SCAN+rVV10 predicts that In3Cs3Sb2 (space group R-3m) (remark: doubtful: the average over energy may be far from the value at the Fermi level itself, and can even change the other way) has a density of states within about 0.2 eV of the Fermi level of 1.115 states/eV per atom.
PBEsol gives BaCuIn (space group C2/m) a density of states within about 0.2 eV of the Fermi level of 0.639 states/eV per atom.
PBEsol predicts that Ga6Ag2AuPd (space group P2) has a density of states within about 0.2 eV of the Fermi level of 0.345 states/eV per atom.
AM05 gives Pd6MnTa (space group P4/mmm) (external pressure of 10 GPa) a density of states within about 0.2 eV of the Fermi level of 0.317 states/eV per atom, a spin polarisation near the Fermi level of 31.14 % and a largest spin moment on one atom of 3.873 μB.
LDA gives CuNiCo (space group P3m1) a density of states within about 0.2 eV of the Fermi level of 1.026 states/eV per atom, a mean Fermi velocity of 3.046 10⁵ m/s, a spin polarisation near the Fermi level of -63.89 %, a largest spin moment on one atom of 1.476 μB, a magnetocrystalline anisotropy (positive for an easy axis) of 0.040 meV/atom and a magnetocrystalline anisotropy per volume (positive for an easy axis) of 0.615 MJ/m³.
HISS+SOC gives YC (space group Cmcm) a density of states within about 0.2 eV of the Fermi level of 0.294 states/eV per atom and a mean Fermi velocity of 6.611 10⁵ m/s.
r2SCAN predicts that Ni2Fe3Mn2 (space group I4mm) (-2% isotropic strain within the (110) plane) (remark: doubtful: the average over energy may be far from the value at the Fermi level itself, and can even change the other way) has a density of states within about 0.2 eV of the Fermi level of 0.895 states/eV per atom.
optB88-vdW predicts that La2Pd4Al3Si (space group P-4m2) (+1.6% biaxial strain in the (100) plane) (remark: doubtful) has a density of states within about 0.2 eV of the Fermi level of 0.635 states/eV per atom.
r2SCAN gives Cd3Au4Hf2 (space group P-3m1) a density of states within about 0.2 eV of the Fermi level of 0.397 states/eV per atom.
r2SCAN predicts that AlGa2Ni4Lu (space group R-3m) (-1% isotropic strain within the (10-10) plane) has a density of states within about 0.2 eV of the Fermi level of 0.457 states/eV per atom, an energy relative to the unstrained cell of 1.635 meV/atom and a mean in-plane stress, positive in tension of -1.924 GPa.
TASK predicts that Zn3SnS4 (space group Pm-3m) has a density of states within about 0.2 eV of the Fermi level of 0.139 states/eV per atom.
r2SCAN predicts that NbSn2Te4 (space group C2/m) (at the lattice parameters of Ti2NbTe4) has a density of states within about 0.2 eV of the Fermi level of 0.583 states/eV per atom.
MS-B86bl predicts that Al3Cu2Ir2 (space group I4mm) has a density of states within about 0.2 eV of the Fermi level of 0.218 states/eV per atom.
PBEsol gives GdCuSi (space group P63/mmc) (-4.5% biaxial strain in the (10-10) plane, other dimensions held) a density of states within about 0.2 eV of the Fermi level of 0.341 states/eV per atom, a spin polarisation near the Fermi level of 47.78 %, a largest spin moment on one atom of 6.815 μB, an energy relative to the unstrained cell of 61.37 meV/atom and a mean in-plane stress, positive in tension of -12.89 GPa.
GAM predicts that NiFePd2Co6 (space group Amm2) has a density of states within about 0.2 eV of the Fermi level of 0.892 states/eV per atom, a spin polarisation near the Fermi level of -71.38 % and a largest spin moment on one atom of 2.953 μB.
PBEsol gives Pt3Si4 (space group C2/m) a density of states within about 0.2 eV of the Fermi level of 0.342 states/eV per atom.
PBEsol gives Ru2LaSi (space group Cmcm) a density of states within about 0.2 eV of the Fermi level of 0.640 states/eV per atom.
r2SCAN predicts that Ru7Ni2 (space group Immm) has a density of states within about 0.2 eV of the Fermi level of 1.131 states/eV per atom.
r2SCAN gives Al4N3P (space group R3m) (at the lattice parameters of Ga4N3P) a density of states within about 0.2 eV of the Fermi level of 0.071 states/eV per atom.
LDA gives Al2CuNi3Hf2 (space group P3m1) (external pressure of 6 GPa) a density of states within about 0.2 eV of the Fermi level of 0.442 states/eV per atom.
PBEsol gives In3PtPd2Zr3 (space group P-62m) (at the lattice parameters of Ti3Pd2PtIn3) (remark: doubtful) a density of states within about 0.2 eV of the Fermi level of 0.643 states/eV per atom.
r2SCAN predicts that HfPd2In (space group P4/mmm) has a density of states within about 0.2 eV of the Fermi level of 0.463 states/eV per atom and a mean Fermi velocity of 4.385 10⁵ m/s.
WC predicts that AuV (space group P2_1/m) (remark: doubtful: the k-mesh, or the interpolation on it, may be too coarse) has a density of states within about 0.2 eV of the Fermi level of 0.778 states/eV per atom.
PBEsol gives NiRuDy (space group Imma) ((100) in-plane biaxial strain of -3.6%, no out-of-plane cell relaxation) (remark: doubtful: the cells may be in different spin or electronic states, so their differences needn't come from the stated change) a density of states within about 0.2 eV of the Fermi level of 2.670 states/eV per atom, a spin polarisation near the Fermi level of -72.65 %, a largest spin moment on one atom of 4.722 μB and an energy relative to the unstrained cell of 48.82 meV/atom.